* Se₂Te (012) surface [P2/c, No. 13]: r²SCAN (remark: perhaps lowered by a distortion) surface energy 0.1 J/m²
* HN₂Nb₂Sc (011̄1) surface [P3̄m1, No. 164]: r²SCAN surface energy 2.0 J/m²
* SnGe2O6 [C2/c], (110) surface: r²SCAN surface energy 0.9 J/m²
* B₄ErW (010) surface [Cmmm, No. 65]: r²SCAN surface energy 2.6 J/m²
* Tc2GaAlGe2 [P4mm], (102) surface: r²SCAN (remark: may be polar) surface energy 2.1 J/m²
* CoCrMgS₄ (110) surface [Imma, No. 74]: r²SCAN (remark: may be polar) surface energy 0.8 J/m²
* wurtzite aluminium antimonide (112̄0) surface: r²SCAN surface energy 0.6 J/m²
* Nb₂Ti (112̄1) surface [P3̄m1, No. 164]: r²SCAN+rVV10 surface energy 2.5 J/m²
* As₄GeSiZn₂ (120) surface [P222₁, No. 17]: r²SCAN surface energy 0.8 J/m²
* CoMn₇ (100) surface [Im3̄m, No. 229]: r²SCAN surface energy 1.7 J/m²
* AlAs₄GaHgSi (102) surface [I4̄, No. 82]: r²SCAN surface energy 0.6 J/m²
* trifluoramine (303̄1) surface [P6₃mc, No. 186]: r²SCAN surface energy 0.0 J/m²
* LuCOB (111) surface [Cm, No. 8]: r²SCAN (remark: may be polar) surface energy 1.0 J/m²
* Mg3Nb6O11 [P-3m1], (0001) surface: r²SCAN+rVV10 (remark: may be polar) surface energy 1.8 J/m²
* Cd₂CuInS₄ (103) surface [I4̄, No. 82]: r²SCAN+rVV10 surface energy 0.7 J/m²
* O₆Si₂Sn (111̄) surface [C2/c, No. 15]: r²SCAN surface energy 1.1 J/m²
* Bi₂Hf₂IrRh (001) surface [P4̄m2, No. 115]: r²SCAN+rVV10 surface energy 1.8 J/m²
* CdGeRb₂Te₆Zn₂ (101) surface [P2₁2₁2₁, No. 19]: r²SCAN surface energy 0.2 J/m²
* Cu₃Gd₂Mn₂Ni₅ (001) surface [Cmcm, No. 63]: r²SCAN surface energy 1.7 J/m²
* GaSCl [Pnnm], (010) surface: r²SCAN+rVV10 surface energy 0.1 J/m²
* C₃Nb₄Si (202̄1) surface [P6₃/mmc, No. 194]: r²SCAN surface energy 2.2 J/m²
* GeHf₃ (111) surface [P4₂/n, No. 86]: r²SCAN surface energy 2.0 J/m²
* AsGePZn (010) surface [Cc, No. 9], another cut: r²SCAN surface energy 0.8 J/m²
* KSbSe2 [Cc], (100) surface: r²SCAN+rVV10 (remark: may be polar) surface energy 0.2 J/m²